DFT results

Compound  Space group  Theory  Lowest zone-center optical phonon frequency (negative if imaginary) [1/cm]
Al2Ga3InP6  P3m1  SevenNet-0 (machine-learned potential)  40.06
Ga6Sb5Bi  P-4m2  DFT-PBE  32.59